[rev-vdW-DF2] HfCl3 (space group P-31m): density of states at the Fermi level = 0.740 states/eV per atom